First-principles data

| formula | space group | case | method | calculated E_gap [eV] |
|---|---|---|---|---|
| Hg3S2Se | P31m | on the lattice of Cd3S2Se | LDA | 0.00 |
| Al3 As1 Sb2 | Imm2 | - | HSE06 | 1.73 |